Calculated properties

r2SCAN+rVV10 predicts that ordered Hg0.5Zn0.5Te in I-42d has an incompressibility of 48 GPa.

r²SCAN predicts that Cu1 In3 Mg4 in P4/mmm has an incompressibility of 52 GPa.

r²SCAN gives I1 La1 Se1 in Pmmn an incompressibility of 11 GPa.

r²SCAN gives Ca3LaSi8 in P-4m2 an incompressibility of 70 GPa.